Computed values

At the r²SCAN+rVV10 level, Ca4BiSbS (I4mm) shows a mean Bader charge (Ca) of 1.43 e, a mean Bader charge (Bi) of -2.04 e, a mean Bader charge (Sb) of -2.09 e and a mean Bader charge (S) of -1.58 e.
At the r²SCAN+rVV10 level, InSe (I4/mcm) shows a mean Bader charge (In) of 0.87 e and a mean Bader charge (Se) of -0.87 e.
At the r2SCAN level, Hf2VRu5B2 (P4/mbm) shows a mean Bader charge (Hf) of 1.74 e, a mean Bader charge (V) of 1.13 e, a mean Bader charge (Ru) of -0.77 e and a mean Bader charge (B) of -0.37 e.
According to r2SCAN, Y3Mg2Au4 (Amm2) has a mean Bader charge (Y) of 1.74 e, a mean Bader charge (Mg) of 1.45 e and a mean Bader charge (Au) of -2.03 e.
At the r2SCAN level, Zr5Sn4 (P63/mcm) shows a mean Bader charge (Zr) of 1.12 e and a mean Bader charge (Sn) of -1.39 e.
At the r2SCAN level, SrCu4Ga6 (P-6m2) shows a mean Bader charge (Sr) of 1.35 e, a mean Bader charge (Cu) of -0.39 e and a mean Bader charge (Ga) of 0.04 e.
At the r²SCAN+rVV10 level, Sn(BF4)2 (C2/m) shows a mean Bader charge (Sn) of 1.76 e, a mean Bader charge (B) of 2.52 e and a mean Bader charge (F) of -0.85 e.
According to r2SCAN, Ca2ZnAs2 (Cmc21) has a mean Bader charge (Ca) of 1.43 e, a mean Bader charge (Zn) of 0.35 e and a mean Bader charge (As) of -1.60 e.
At the r2SCAN level, Y2Cu3Ga (Imm2) shows a mean Bader charge (Y) of 1.71 e, a mean Bader charge (Cu) of -0.88 e and a mean Bader charge (Ga) of -0.78 e.
According to r²SCAN+rVV10, Ca5Ag2Bi5 (C2/m) has a mean Bader charge (Ca) of 1.39 e, a mean Bader charge (Ag) of -0.48 e and a mean Bader charge (Bi) of -1.20 e.
According to r2SCAN, BaLaB12 (P4/mmm) has a mean Bader charge (Ba) of 1.38 e, a mean Bader charge (La) of 1.81 e and a mean Bader charge (B) of -0.27 e.
According to r2SCAN, Ca4Ir8As7 (P21/m) has a mean Bader charge (Ca) of 1.44 e, a mean Bader charge (Ir) of -0.66 e and a mean Bader charge (As) of -0.07 e.
At the r2SCAN level, ScRuPtIn (F-43m) shows a mean Bader charge (Sc) of 1.61 e, a mean Bader charge (Ru) of -0.77 e, a mean Bader charge (Pt) of -1.41 e and a mean Bader charge (In) of 0.58 e.
At the r2SCAN level, Zr4PdZn3 (P4/mmm) shows a mean Bader charge (Zr) of 1.20 e, a mean Bader charge (Pd) of -1.53 e and a mean Bader charge (Zn) of -1.09 e.
At the r2SCAN level, Y2CuAl (P4/mmm) shows a mean Bader charge (Y) of 1.45 e, a mean Bader charge (Cu) of -1.47 e and a mean Bader charge (Al) of -1.43 e.
At the r²SCAN+rVV10 level, C10H16O2 (Cc) shows a mean Bader charge (C) of 0.16 e, a mean Bader charge (H) of 0.05 e and a mean Bader charge (O) of -1.21 e.
According to r2SCAN, BaCuO2 (Cmcm) has a mean Bader charge (Ba) of 1.53 e, a mean Bader charge (Cu) of 1.00 e and a mean Bader charge (O) of -1.26 e.
At the r²SCAN+U level, Bi4CoFe3O8(AsO4)4 (P-1) shows a mean Bader charge (Bi) of 2.24 e, a mean Bader charge (Co) of 1.73 e, a mean Bader charge (Fe) of 1.97 e, a mean Bader charge (As) of 2.84 e and a mean Bader charge (O) of -1.16 e.
At the r²SCAN+rVV10 level, C13H10FNO (P21) shows a mean Bader charge (C) of 0.16 e, a mean Bader charge (H) of 0.11 e, a mean Bader charge (O) of -1.23 e, a mean Bader charge (N) of -1.33 e and a mean Bader charge (F) of -0.69 e.
At the r²SCAN+U level, Cs3Ag2PuCl9 (P-3m1) shows a mean Bader charge (Cs) of 0.89 e, a mean Bader charge (Ag) of 0.70 e, a mean Bader charge (Pu) of 2.16 e and a mean Bader charge (Cl) of -0.69 e.
At the r2SCAN level, CeCo2As2 (I4/mmm) shows a mean Bader charge (Ce) of 1.51 e, a mean Bader charge (Co) of -0.01 e and a mean Bader charge (As) of -0.75 e.
According to r2SCAN, TaNb3In (C2/m) has a mean Bader charge (Ta) of 0.01 e, a mean Bader charge (Nb) of 0.17 e and a mean Bader charge (In) of -0.53 e.
According to r2SCAN, Y2IrSi3 (Fmmm) has a mean Bader charge (Y) of 1.77 e, a mean Bader charge (Ir) of -2.27 e and a mean Bader charge (Si) of -0.43 e.
According to r2SCAN, Pd6Cu5Au (Cmmm) has a mean Bader charge (Pd) of -0.19 e, a mean Bader charge (Cu) of 0.28 e and a mean Bader charge (Au) of -0.22 e.